Relaxed structures from a DFT study of one impact of a neutral 25 eV Ar atom on bare Ge(100), with buckled dimers (p(2×2)); incident along the normal, on a line that passes 1.00 Å from Ge 1.6 Å below the top and 1.57 Å from Ge 3.0 Å below the top

They can include metastable forms, forms that only their symmetry keeps from distorting, and reference structures, such as a clean host or a free molecule. Many lattices were held, and may come from another functional. Learned potentials proposed many of the starting structures, and made any amorphous part.

A slab after an impact (112 Ge and 32 H atoms), relaxed in r2SCAN with the first 64 atoms held:
144
Lattice="11.3135 11.3135 0 -11.3135 11.3135 0 0 0 23.7" pbc="T T F"
H -0.855 1.992 2
H 0.855 3.665 2
H -3.683 4.815 2.007
H 1.992 4.802 2
H -1.974 6.498 2.007
H 3.665 6.511 2
H -6.511 7.648 2
H -0.842 7.63 2.007
H 4.802 7.649 2
H -4.802 9.322 2
H 0.842 9.34 2.007
H 6.511 9.322 2
H -9.34 10.472 2.007
H -3.665 10.459 2
H 1.974 10.472 2.007
H 7.648 10.459 2
H -7.63 12.155 2.007
H -1.992 12.168 2
H 3.683 12.155 2.007
H 9.322 12.168 2
H -6.499 13.287 2.007
H -0.855 13.305 2
H 4.815 13.287 2.007
H -4.815 14.997 2.007
H 0.855 14.978 2
H 6.499 14.997 2.007
H -3.683 16.128 2.007
H 1.992 16.115 2
H -1.974 17.812 2.007
H 3.665 17.825 2
H -0.842 18.944 2.007
H 0.842 20.653 2.007
Ge 0 2.828 2.938
Ge -2.828 5.657 2.938
Ge 2.828 5.657 2.938
Ge -5.657 8.485 2.938
Ge 0 8.485 2.938
Ge 5.657 8.485 2.938
Ge -8.485 11.313 2.938
Ge -2.828 11.313 2.938
Ge 2.828 11.313 2.938
Ge 8.485 11.313 2.938
Ge -5.657 14.142 2.938
Ge 0 14.142 2.938
Ge 5.657 14.142 2.938
Ge -2.828 16.97 2.938
Ge 2.828 16.97 2.938
Ge 0 19.799 2.938
Ge 1.414 1.414 4.353
Ge -1.414 4.243 4.353
Ge 4.243 4.243 4.353
Ge -4.243 7.071 4.353
Ge 1.414 7.071 4.353
Ge 7.071 7.071 4.353
Ge -7.071 9.899 4.353
Ge -1.414 9.899 4.353
Ge 4.243 9.899 4.353
Ge 9.899 9.899 4.353
Ge -4.243 12.728 4.353
Ge 1.414 12.728 4.353
Ge 7.071 12.728 4.353
Ge -1.414 15.556 4.353
Ge 4.243 15.556 4.353
Ge 1.414 18.384 4.353
Ge 2.754 2.906 5.745
Ge -0.032 5.695 5.717
Ge -5.636 11.298 5.743
Ge 2.788 14.161 5.744
Ge 5.655 16.946 5.74
Ge -2.774 2.776 5.774
Ge 5.643 5.686 5.773
Ge -8.439 8.459 5.8
Ge -2.883 8.524 5.764
Ge 2.841 8.463 5.759
Ge 8.459 8.518 5.756
Ge -11.267 11.315 5.795
Ge -0.038 11.33 5.769
Ge 5.692 11.291 5.786
Ge -2.801 14.093 5.755
Ge 0 16.969 5.757
Ge -7.038 12.817 6.992
Ge -1.435 7.111 7.089
Ge 1.384 9.872 7.099
Ge 4.192 12.717 7.093
Ge 7.078 15.506 7.084
Ge -4.156 15.597 7.074
Ge -1.369 18.47 7.098
Ge 1.358 4.376 7.192
Ge -9.761 9.974 7.213
Ge 1.342 15.515 7.203
Ge 4.207 18.245 7.235
Ge -1.315 1.421 7.28
Ge 4.274 7.14 7.252
Ge -4.332 9.862 7.277
Ge 7.146 9.926 7.286
Ge -1.502 12.643 7.276
Ge -2.838 5.635 8.435
Ge -5.644 14.213 8.426
Ge -0.088 8.545 8.528
Ge 2.808 11.274 8.486
Ge 5.682 14.055 8.504
Ge -2.798 17.047 8.514
Ge 0.095 19.821 8.504
Ge -8.323 11.56 8.622
Ge 0.053 2.944 8.703
Ge 2.777 5.778 8.654
Ge -5.708 8.318 8.682
Ge 5.674 8.565 8.733
Ge -0.106 14.116 8.651
Ge 2.811 16.776 8.691
Ge -2.983 11.263 8.788
Ge 8.652 11.268 8.792
Ge 3.878 3.958 9.872
Ge 1.257 18.21 9.92
Ge 1.999 2.059 9.963
Ge -1.587 4.22 10.007
Ge -4.18 6.933 10.04
Ge 1.312 12.61 9.967
Ge 7.266 12.914 9.959
Ge 1.377 7.271 10.086
Ge -1.594 9.668 10.129
Ge 4.367 10.225 10.094
Ge -4.594 12.725 10.052
Ge -1.78 15.285 10.076
Ge -4.216 18.337 10.061
Ge 4.119 15.174 10.166
Ge -1.237 21.022 10.19
Ge -7.25 9.434 10.272
Ge -5.245 16.061 10.755
Ge 6.274 16.071 10.776
Ge -0.927 17.427 10.752
Ge -0.798 6.41 10.863
Ge -6.821 11.689 10.852
Ge 3.517 12.773 11.155
Ge -10.289 10.4 11.269
Ge 0.203 10.903 11.264
Ge 2.64 9.046 11.44
Ge 2.318 19.654 11.616
Ge -2.564 7.968 11.724
Ge -3.572 14.386 11.658
Ge 8.028 14.522 11.71
Ge -2.425 19.232 11.69
Ge -9.009 12.375 12.224
Ge 2.045 10.987 12.81

A slab after an impact (112 Ge and 32 H atoms), relaxed in r2SCAN with the first 64 atoms held:
144
Lattice="11.3135 11.3135 0 -11.3135 11.3135 0 0 0 23.7" pbc="T T F"
H -0.855 1.992 2
H 0.855 3.665 2
H -3.683 4.815 2.007
H 1.992 4.802 2
H -1.974 6.498 2.007
H 3.665 6.511 2
H -6.511 7.648 2
H -0.842 7.63 2.007
H 4.802 7.649 2
H -4.802 9.322 2
H 0.842 9.34 2.007
H 6.511 9.322 2
H -9.34 10.472 2.007
H -3.665 10.459 2
H 1.974 10.472 2.007
H 7.648 10.459 2
H -7.63 12.155 2.007
H -1.992 12.168 2
H 3.683 12.155 2.007
H 9.322 12.168 2
H -6.499 13.287 2.007
H -0.855 13.305 2
H 4.815 13.287 2.007
H -4.815 14.997 2.007
H 0.855 14.978 2
H 6.499 14.997 2.007
H -3.683 16.128 2.007
H 1.992 16.115 2
H -1.974 17.812 2.007
H 3.665 17.825 2
H -0.842 18.944 2.007
H 0.842 20.653 2.007
Ge 0 2.828 2.938
Ge -2.828 5.657 2.938
Ge 2.828 5.657 2.938
Ge -5.657 8.485 2.938
Ge 0 8.485 2.938
Ge 5.657 8.485 2.938
Ge -8.485 11.313 2.938
Ge -2.828 11.313 2.938
Ge 2.828 11.313 2.938
Ge 8.485 11.313 2.938
Ge -5.657 14.142 2.938
Ge 0 14.142 2.938
Ge 5.657 14.142 2.938
Ge -2.828 16.97 2.938
Ge 2.828 16.97 2.938
Ge 0 19.799 2.938
Ge 1.414 1.414 4.353
Ge -1.414 4.243 4.353
Ge 4.243 4.243 4.353
Ge -4.243 7.071 4.353
Ge 1.414 7.071 4.353
Ge 7.071 7.071 4.353
Ge -7.071 9.899 4.353
Ge -1.414 9.899 4.353
Ge 4.243 9.899 4.353
Ge 9.899 9.899 4.353
Ge -4.243 12.728 4.353
Ge 1.414 12.728 4.353
Ge 7.071 12.728 4.353
Ge -1.414 15.556 4.353
Ge 4.243 15.556 4.353
Ge 1.414 18.384 4.353
Ge -2.754 2.804 5.745
Ge -0.04 5.702 5.72
Ge 2.833 8.499 5.733
Ge 5.684 11.246 5.725
Ge -11.289 11.318 5.742
Ge -2.829 19.782 5.739
Ge 2.761 2.882 5.777
Ge -8.456 8.479 5.795
Ge -2.885 8.525 5.773
Ge -5.65 11.312 5.753
Ge -0.044 11.352 5.757
Ge -2.783 14.099 5.761
Ge 2.874 14.117 5.809
Ge 0.042 16.928 5.772
Ge 5.672 16.903 5.807
Ge -5.636 16.956 5.752
Ge -1.455 7.101 7.115
Ge 4.254 7.09 7.144
Ge 1.426 9.955 7.077
Ge -7.053 12.793 7.087
Ge -4.162 15.554 7.109
Ge -1.384 18.415 7.1
Ge -1.33 1.416 7.215
Ge 1.325 4.358 7.197
Ge 7.113 9.887 7.196
Ge -9.833 10.025 7.166
Ge 4.408 12.695 7.163
Ge 7.123 15.413 7.202
Ge 4.239 18.324 7.238
Ge -4.294 9.925 7.27
Ge -1.453 12.693 7.304
Ge 1.405 15.482 7.266
Ge -0.042 8.596 8.446
Ge -0.06 19.959 8.421
Ge -2.821 5.634 8.528
Ge 2.859 11.369 8.483
Ge 6.335 13.46 8.521
Ge -5.613 14.161 8.493
Ge -2.787 17.003 8.537
Ge 2.762 5.809 8.588
Ge 5.679 8.437 8.632
Ge -8.392 11.426 8.647
Ge 8.317 11.55 8.571
Ge -0.043 2.967 8.727
Ge -5.72 8.461 8.662
Ge 2.744 16.973 8.676
Ge -2.973 11.369 8.795
Ge -0.031 14.103 8.758
Ge 3.933 4.057 9.802
Ge 3.883 9.614 9.782
Ge 2.073 2.323 9.935
Ge 1.158 18.417 9.868
Ge -4.167 7.088 9.964
Ge 1.366 7.319 9.992
Ge -1.505 9.784 10.03
Ge 9.793 9.856 10.055
Ge 1.608 12.736 10.077
Ge -4.249 18.28 10.056
Ge -1.714 4.156 10.237
Ge -7.252 9.749 10.168
Ge -4.622 12.69 10.193
Ge -1.713 15.331 10.16
Ge 3.86 15.916 10.661
Ge -0.815 6.374 10.772
Ge 5.677 13.962 10.797
Ge -5.222 16.04 10.847
Ge -0.947 17.535 10.753
Ge 0.904 21.473 11.158
Ge -5.254 5.312 11.276
Ge 0.352 10.909 11.262
Ge -2.467 8.063 11.548
Ge -8.63 11.937 11.454
Ge -2.521 19.319 11.646
Ge 2.432 19.64 11.619
Ge 2.521 8.923 11.673
Ge -3.511 14.393 11.698
Ge -6.138 11.297 11.823
Ge 3.248 13.785 11.814
Ge 7.658 14.871 12.116
Ge 2.135 11.234 12.76
